At the r2SCAN + one-dimensional multiphonon theory with HSE06 coupling level, the H_i defect in cuprous oxide (Cu2O) (Pn-3m, no. 224) (net spin 0 μB at charge +1 and 1 μB at charge 0, in a metastable form at charge 0) (remark: one vibration describes it poorly; from an extrapolated curve; near or past the s-wave limit, so it only shows fast capture; such values missed their lab check badly, and real capture can be far faster) shows an electron trapping cross-section at 300 K, direct multiphonon mechanism, trap charge +1 before capture of 1.1e-12 cm². According to r2SCAN + one-dimensional multiphonon theory with HSE06 coupling, the Au_Si defect in 3C-silicon carbide (net spin 2 μB at charge +1 and 3 μB at charge 0) (remark: from an extrapolated curve; such values missed their lab check badly, and real capture can be far faster) has a direct NMP hole capture cross section, 300 K, charge state 0 of 1.5e-15 cm². At the r2SCAN + one-dimensional multiphonon theory with HSE06 coupling level, the C_O defect in monoclinic zirconia (on the O site with 3 Zr neighbours at a mean 2.09 Å, net spin 2 μB at charge +2 and 1 μB at charge +1, in a metastable form at charge +2) (remark: one charge is never the lowest (negative U); the host also self-traps holes; such values missed their lab check badly, and real capture can be far faster) shows a direct NMP hole capture cross section, 300 K, charge state +1 of 3.4e-21 cm². According to r2SCAN + one-dimensional multiphonon theory with HSE06 coupling, the N_i-Sn_Si associate in silicon (Si) (net spin 1 μB at charge 0 and 0 μB at charge -1, in a metastable form at charge 0) (remark: such values missed their lab check badly, and real capture can be far faster) has an electron trapping cross-section at 300 K, direct multiphonon mechanism, trap charge 0 before capture of 3.1e-15 cm².